DFT results

HCdOCl (#186), aluminum substitutional on cadmium, site fraction 1/8
functional: SevenNet-0 (machine-learned potential)
ΔE_sub: -2.67 eV

PbSiGe2 (#115), gallium substitutional on silicon, site fraction 1/8
functional: SevenNet-l3i5 (machine-learned potential)
ΔE_sub: -0.09 eV